Simulation summary

Compound & Space group & Case & Theory & Density of states within about 0.4 eV of the Fermi level [states/eV per atom] \\
\hline
monoclinic C3N2Zr6 & C2/m & neutral V_{N} center, calculated in a cell of 33 atoms & DFT (r2SCAN) & 0.296 \\
cubic Al16Rh7Ti6 & Fm-3m & - & r2SCAN+rVV10 & 0.519 \\